Computed values

r²SCAN+rVV10 gives monoclinic nickel hafnium telluride Ni₂HfTe₃ (No. 11) a density of states at the Fermi level of 0.64 per eV per atom.
DFT-r2SCAN gives monoclinic Ir₅CuGa₆ intermetallic (No. 10) an ε″ (interband, 0.5 eV) of 55, an ε″ (interband, 0.75 eV) of 37, an ε″ (interband, 1 eV) of 23, an ε″ (interband, 1.25 eV) of 30, an ε″ (interband, 1.5 eV) of 26 and an ε″ (interband, 2 eV) of 17.